Simulation summary

Within r2SCAN+rVV10 with HSE06 band edges, a Te_i center in Mg4TeSe3 (space group R3m) (remark: further charges may be stable) is found to have an E(0/2−) - E_VBM of 1.81 eV and an E_CBM - E(0/2−) of 0.64 eV. Within HSE, the (N_O + Hf_Al) complex in rhombohedral lanthanum aluminate is found to have an E(2+/0) - E_VBM of 1.39 eV and an E_CBM - E(2+/0) of 4.07 eV. A La_Nb center in LaNbO4 (lanthanum niobate) (space group I41/a) was studied in r2SCAN with HSE06 band edges (remark: further charges may be stable), where its E(−/2−) - E_VBM equals 1.35 eV and its E_CBM - E(−/2−) equals 4.42 eV. An As_Te center in GeNb2Te4 (space group P21/c) (reduced coordinates (0.06, 0.01, 0.38), position 4e) was studied in HSE, where its E(0/−) - E_VBM equals 0.03 eV and its E_CBM - E(0/−) equals 0.21 eV. A Ga_i center in tetragonal silver gallium sulfide was studied in r2SCAN with HSE06 band edges (remark: further charges may be stable), where its E(3+/+) - E_VBM equals 0.85 eV and its E_CBM - E(3+/+) equals 1.40 eV. As on Cu's site in AgCu2AsS4 (space group I-42m) was studied in DD-RSH-CAM (remark: further charges may be stable), where its E(2+/0) - E_VBM equals 0.40 eV, its E_CBM - E(2+/0) equals 1.09 eV, its E(0/2−) - E_VBM equals 1.10 eV and its E_CBM - E(0/2−) equals 0.39 eV. A Ni_Ge center in Ca4GeN4 (space group P21/c) was studied in HSE, where its E(3+/2+) - E_VBM equals 0.31 eV, its E_CBM - E(3+/2+) equals 2.14 eV and its E(2+/0) - E_VBM equals 1.08 eV. Within r2SCAN with HSE06 band edges, a V_Y center in double perovskite strontium yttrium tantalate is found to have an E(3+/2+) - E_VBM of 0.83 eV, an E(2+/+) - E_VBM of 1.23 eV, an E(+/0) - E_VBM of 1.38 eV and an E_CBM - E(+/0) of 4.10 eV. Within r2SCAN with HSE06 band edges, a Li_Ti center in Li2Ti6O13 (lithium hexatitanate) (space group C2/m) (Wyckoff 4i, at 0.23 0 0.77 in direct coordinates) is found to have an E(3+/2+) - E_VBM of 1.00 eV and an E_CBM - E(3+/2+) of 3.63 eV. A V_Ga center in Ga4SbAs3 (space group P-43m) was studied in HSE, where its E(2−/3−) - E_VBM equals 0.84 eV and its E_CBM - E(2−/3−) equals 0.02 eV. Within r2SCAN with HSE06 band edges, an O_i center in Li4SeO5 (space group C2/c) (remark: further charges may be stable) is found to have an E(0/2−) - E_VBM of 2.98 eV and an E_CBM - E(0/2−) of 1.83 eV. A K_i center in monoclinic zirconia was studied in r2SCAN with HSE06 band edges (remark: further charges may be stable), where its E(+/0) - E_VBM equals 4.50 eV and its E_CBM - E(+/0) equals 0.70 eV. A W_Nb center in magnesium niobium oxide Mg3Nb2O8 (space group Cmce) was studied in r2SCAN with HSE06 band edges, where its E(+/0) - E_VBM equals 4.53 eV, its E_CBM - E(+/0) equals 1.58 eV, its E(0/−) - E_VBM equals 5.30 eV, its E_CBM - E(0/−) equals 0.81 eV, its E(−/2−) - E_VBM equals 5.94 eV and its E_CBM - E(−/2−) equals 0.17 eV. Within r2SCAN with HSE06 band edges, interstitial Ga in Ga3AlP4 (space group I-42m) is found to have an E(3+/+) - E_VBM of 0.69 eV and an E_CBM - E(3+/+) of 1.60 eV. Within HSE, an Al_i center in cubic aluminum arsenide is found to have an E(3+/+) - E_VBM of 0.88 eV and an E_CBM - E(3+/+) of 1.22 eV. Within HSE, a H_i center in HgGa4Sb4Te (space group R3m) is found to have an E(+/−) - E_VBM of 0.36 eV and an E_CBM - E(+/−) of 0.21 eV. An Al_Sb center in cesium aluminum antimonide Cs3Al2Sb3 (space group P21/m) (reduced coordinates (0.32, 0.25, 0.46), position 2e) was studied in DD-RSH-CAM, where its E(2+/+) - E_VBM equals 0.44 eV, its E_CBM - E(2+/+) equals 1.01 eV, its E(+/0) - E_VBM equals 0.54 eV, its E_CBM - E(+/0) equals 0.92 eV, its E(0/−) - E_VBM equals 1.19 eV and its E_CBM - E(0/−) equals 0.27 eV. Fe on Y's site in YAG (Y3Al5O12) (space group Ia-3d) was studied in r2SCAN with HSE06 band edges, where its E(0/−) - E_VBM equals 3.54 eV, its E_CBM - E(0/−) equals 2.71 eV, its E(−/2−) - E_VBM equals 5.96 eV and its E_CBM - E(−/2−) equals 0.30 eV. Within r2SCAN with HSE06 band edges, an O_i center in BaCl2·H2O (space group Pnma) is found to have an E(2+/+) - E_VBM of 0.11 eV. Within DD-RSH-CAM, a H_i center in intermetallic LaMg3Bi3 (space group R-3) is found to have an E(0/−) - E_VBM of 0.01 eV and an E_CBM - E(0/−) of 0.92 eV. Within HSE, a Gd_Si center in β-silicon nitride (remark: 4f levels left out) is found to have an E(0/−) - E_VBM of 0.90 eV and an E_CBM - E(0/−) of 4.87 eV. Within r2SCAN with HSE06 band edges, a Nb_Ti center in ZnTi(BO3)2 (space group P21/c) (remark: further charges may be stable) is found to have an E(+/0) - E_VBM of 3.51 eV and an E_CBM - E(+/0) of 0.87 eV. Within HSE, interstitial As in alpha-BaZn2As2 (space group Pnma) (remark: further charges may be stable) is found to have an E(+/−) - E_VBM of 0.25 eV and an E_CBM - E(+/−) of 0.53 eV. Within HSE, a Cr_Ga center in Ga3Al2P3S3 (space group Pmm2) (Wyckoff position 2h (0.5, 0.17, 0.49)) is found to have an E(+/0) - E_VBM of 0.08 eV, an E_CBM - E(+/0) of 2.59 eV, an E(0/−) - E_VBM of 1.19 eV, an E_CBM - E(0/−) of 1.48 eV, an E(−/2−) - E_VBM of 2.34 eV and an E_CBM - E(−/2−) of 0.33 eV. Interstitial Se in Cu3VSe4 (space group P-43m) was studied in HSE, where its E(0/−) - E_VBM equals 0.79 eV. Within HSE, a H_i center in RbH2PO3 (rubidium dihydrogen phosphite) (space group P21/c) is found to have an E(+/−) - E_VBM of 4.16 eV and an E_CBM - E(+/−) of 3.94 eV. Within r2SCAN+rVV10 with HSE06 band edges, a V_Ga center in indium gallium sulfide InGaS3 (space group Cmc21) (remark: further charges may be stable) is found to have an E(2−/3−) - E_VBM of 1.88 eV and an E_CBM - E(2−/3−) of 0.89 eV. Within r2SCAN with HSE06 band edges, interstitial H in MgMoO4·H2O (space group P-1) is found to have an E(0/−) - E_VBM of 4.42 eV and an E_CBM - E(0/−) of 1.28 eV. A V_Te center in Cd5TeSe4 (space group P3m1) (at (0, 0, 0.92), Wyckoff 1a) was studied in HSE (remark: further charges may be stable), where its E(2+/0) - E_VBM equals 0.35 eV and its E_CBM - E(2+/0) equals 0.51 eV. Within HSE, a Cu_Mg center in kesterite-type copper magnesium tin selenide is found to have an E(0/−) - E_VBM of 0.25 eV and an E_CBM - E(0/−) of 0.72 eV. Tb on V's site in AlV3O9 (space group C2/c) (site 8f at 0.12 0.1 0.18) was studied in r2SCAN with HSE06 band edges (remark: 4f levels left out), where its E(2+/+) - E_VBM equals 1.23 eV and its E_CBM - E(2+/+) equals 2.67 eV. A V_S center in lanthanum copper sulfide LaCuS2 (space group P21/c) (reduced coordinates (0.42, 0.12, 0.72), position 4e) was studied in DD-RSH-CAM (remark: further charges may be stable), where its E(2+/0) - E_VBM equals 1.39 eV and its E_CBM - E(2+/0) equals 1.07 eV.